Calculated properties

Crystal, System, Functional, Remark, Smallest principal ⁴³Ca hyperfine interaction constant by absolute value [MHz], ⁴³Ca principal hyperfine constant A2 (middle in magnitude) [MHz], ⁴³Ca hyperfine tensor eigenvalue of largest absolute value [MHz]
bixbyite yttrium oxide, "Ca–Ge complex (Ca(Y)–Ge(Y)), charge +1, spin 1/2, on the Y site with 6 O at a mean 2.28 Å and the Y site with 6 O at a mean 2.28 Å, about C1 symmetry, nucleus: Ca with 6 O at 2.32 to 2.60 Å, part of the defect, 2.38 Å from the atom with the most spin", HSE, the isotropic part lacks core polarization, 2.47, 2.80, 2.84
wurtzite gallium nitride, "Ca–Mg complex (Ca(Ga)–Mg(Ga)), charge -1, spin 1/2, about Cs symmetry, nucleus: Ca with 4 N at 2.21 to 2.26 Å, part of the defect, 2.23 Å from the atom with the most spin", HSE, the isotropic part lacks core polarization, -15.2, -15.3, -37.4
beta-gallium oxide, "Ca–Sn complex (Ca(Ga)–Sn(Ga)), charge +1, spin 1/2, on the Ga site with 6 O at a mean 2.00 Å and the Ga site with 6 O at a mean 2.00 Å, about C1 symmetry, nucleus: Ca with 6 O at 2.12 to 2.32 Å, part of the defect, 2.3 Å from the atom with the most spin", HSE, the isotropic part lacks core polarization, 1.05, 2.58, 2.64